We ran DFT-r2SCAN on tetragonal La2Au3Al4Ge [P-4m2] and found that its unscreened Drude plasma energy is 4.35 eV, its minimum unscreened ħω_p over polarizations is 2.98 eV, its lowest plasmon energy is 12.91 eV, its solar absorptivity of the opaque material is 40 %, its visible transmittance T_vis at a film thickness of 10 nm is 23 % and its spectral width of the hyperbolic regime is 0.00 eV. When monoclinic GeIrTe4 [C2/m] is calculated with r2SCAN+rVV10, the unscreened Drude plasma energy is 3.69 eV, the minimum unscreened ħω_p over polarizations is 3.05 eV, the lowest plasmon energy is 18.57 eV, the solar absorptivity of the opaque material is 44 %, the visible transmittance T_vis at a film thickness of 10 nm is 22 % and the spectral width of the hyperbolic regime is 0.00 eV. We ran DFT-r2SCAN on tetragonal ThMgSn [I4/mmm] and found that its unscreened Drude plasma energy is 3.37 eV, its minimum unscreened ħω_p over polarizations is 2.23 eV, its lowest plasmon energy is 13.62 eV, its solar absorptivity of the opaque material is 47 %, its visible transmittance T_vis at a film thickness of 10 nm is 22 % and its spectral width of the hyperbolic regime is 0.00 eV. We ran DFT-r2SCAN on ScPdZnGa [F-43m] and found that its unscreened Drude plasma energy is 4.81 eV, its lowest plasmon energy is 13.94 eV, its plasmonic figure of merit −ε′/ε″ at 633 nm is 0.61, its solar absorptivity of the opaque material is 43 %, its visible transmittance T_vis at a film thickness of 10 nm is 32 % and its ⟨ε2^inter⟩ (800–2500 nm) is 24.